Computed values

| Compound | Case | Functional | Remark | Reaction energy with each species adsorbed separately [eV] |
|---|---|---|---|---|
| surface SiH₃CH₃ splitting into CH₃ and SiH₃, all adsorbed, on Co/Si-terminated CoSi(100) precovered with 3.4 CH₂CHCH₂ per nm² | surface cell area 1.17 nm² | RPBE//rev-vdW-DF2 | not checked against measurements; the layer rearranges into a higher form than its reference, and a lower one may exist | 0.53 |
| reaction Zr(CH3O)(MeCp)2(CH3)* → Zr(MeCp)2(CH3)* + CH3O* on Si-terminated ZrSi2(021) (axes c < a < b) | - | RPBE//rev-vdW-DF2 | this method puts whole depositions too far uphill | 0.14 |